Calculated properties

We ran PBEsol on ordered W₀.₇₅Mo₀.₂₅O₃ [Pmm2, No. 25] (-1.6% (001) biaxial strain) and found that its volume is 13.7 Å³/atom.

When ordered In₀.₅Al₀.₅Sb [P3m1, No. 156] is calculated with PBEsol, the volume is 31.8 Å³/atom.